{"compound": "α-Cd₃As₂", "space_group": "I4₁/acd", "method": "r²SCAN+rVV10", "ΔEf [eV atom⁻¹]": -0.15, "lab value": "formation enthalpy = -10 kcal/mol, or -0.0867 eV/atom (298 K)"}